r2SCAN run on NiCu3 [P2/m] finished: mean Bader charge on nickel atoms = -0.07 e, mean Bader charge on copper atoms = 0.02 e
r2SCAN+rVV10 run on SrIn2SnBi2 [Pmc21] finished: mean atoms-in-molecules (AIM) basin volume for Sr = 21.5 Å³, mean atoms-in-molecules (AIM) basin volume for In = 30.5 Å³, mean atoms-in-molecules (AIM) basin volume for Sn = 33.9 Å³, mean atoms-in-molecules (AIM) basin volume for Bi = 39.0 Å³